Simulation summary

| Compound | Symmetry | System | Theory | Result |
|---|---|---|---|---|
| Zn2YBaGe2 | - | (11-20)-oriented film, slab thickness of about 8 Å, indexed in the ordered cell, Zn atoms nearest the surface replaced with Cd | DFT-PBEsol | ⟨d_NN⟩ 2.720 angstrom; z_max − z_min of the atomic positions 7.093 angstrom; nearest-neighbor distance between a substituted site and the rest of the film 2.586 angstrom |
| rhombohedral Au4MgCa2Sr | R-3m | (10-10) surface plane, film 4.3 angstroms in thickness | DFT (r2SCAN) | ⟨d_NN⟩ 2.888 angstrom; distance between the top and bottom atomic planes of the slab 4.556 angstrom; shortest interatomic distance d_min 2.699 angstrom |
| Ga3Al2P4Sb | Imm2 | (010) surface, 5.9 Å film | DFT (r2SCAN) | ⟨d_NN⟩ 2.379 angstrom; distance between the top and bottom atomic planes of the slab 4.897 angstrom; shortest interatomic distance d_min 2.333 angstrom |
| monoclinic Bi2Ni3Te2 | C2/m | (110) surface plane, film 11.3 angstroms in thickness | DFT (r2SCAN) | ⟨d_NN⟩ 2.522 angstrom; distance between the top and bottom atomic planes of the slab 10.05 angstrom; shortest interatomic distance d_min 2.443 angstrom |
| tetragonal SnCdNa2S4 | I-4 | (100) surface plane, film 9.7 angstroms in thickness | DFT-PBEsol | ⟨d_NN⟩ 2.485 angstrom; distance between the top and bottom atomic planes of the slab 9.541 angstrom; shortest interatomic distance d_min 2.346 angstrom |
| B5N4P | I-4 | (100) surface, 12.1 Å film | hybrid DFT (HSE06) | ⟨d_NN⟩ 1.541 angstrom; distance between the top and bottom atomic planes of the slab 11.12 angstrom; shortest interatomic distance d_min 1.318 angstrom |
| tetragonal Ir5Mo4Mg | P4/mmm | (110) surface plane, film 5.9 angstroms in thickness | DFT (r2SCAN) | ⟨d_NN⟩ 2.645 angstrom; distance between the top and bottom atomic planes of the slab 4.649 angstrom; shortest interatomic distance d_min 2.572 angstrom |
| InAu3 | - | (001)-oriented film, roughly 10 Å in thickness, outermost In sites occupied by Sb | DFT-PBEsol | ⟨d_NN⟩ 2.846 angstrom; z_max − z_min of the atomic positions 8.403 angstrom; nearest-neighbor distance between a substituted site and the rest of the film 2.864 angstrom |
| trigonal InAuNi2Sb | P3m1 | (11-20) surface plane, film 6.3 angstroms in thickness | DFT (r2SCAN) | ⟨d_NN⟩ 2.572 angstrom; distance between the top and bottom atomic planes of the slab 4.525 angstrom; shortest interatomic distance d_min 2.434 angstrom |
| monoclinic LaSeO3F | P21/m | (001) surface plane, film 13.4 angstroms in thickness | hybrid DFT (HSE06) | ⟨d_NN⟩ 1.900 angstrom; distance between the top and bottom atomic planes of the slab 12.26 angstrom; shortest interatomic distance d_min 1.682 angstrom |
| tetragonal ordered MgSn0.5Si0.5P2 | I-4 | (100) surface plane, film 5.8 angstroms in thickness | hybrid DFT (HSE06) | ⟨d_NN⟩ 2.356 angstrom; distance between the top and bottom atomic planes of the slab 5.517 angstrom; shortest interatomic distance d_min 2.232 angstrom |
| monoclinic Sc2NO | C2/c | (001) surface plane, film 4.4 angstroms in thickness | DFT (r2SCAN) | ⟨d_NN⟩ 2.154 angstrom; distance between the top and bottom atomic planes of the slab 2.196 angstrom; shortest interatomic distance d_min 2.146 angstrom |
| monoclinic SnInPd3 | C2/m | (100) surface plane, film 4.9 angstroms in thickness | DFT (r2SCAN) | ⟨d_NN⟩ 2.678 angstrom; distance between the top and bottom atomic planes of the slab 3.496 angstrom; shortest interatomic distance d_min 2.658 angstrom |
| cubic Sn | Pa-3 | (110) surface plane, film 4.2 angstroms in thickness | DFT-PBEsol | ⟨d_NN⟩ 3.102 angstrom; distance between the top and bottom atomic planes of the slab 2.815 angstrom; shortest interatomic distance d_min 3.102 angstrom |
| CaY5Ru4 | P4/mmm | (110) surface, 9.6 Å film | DFT (r2SCAN) | ⟨d_NN⟩ 2.883 angstrom; distance between the top and bottom atomic planes of the slab 8.347 angstrom; shortest interatomic distance d_min 2.726 angstrom |
| orthorhombic ordered In0.5Ga0.5S0.5Se0.5 | Pmn21 | (100) surface plane, film 3.9 angstroms in thickness | DFT-PBEsol | ⟨d_NN⟩ 2.467 angstrom; distance between the top and bottom atomic planes of the slab 3.124 angstrom; shortest interatomic distance d_min 2.447 angstrom |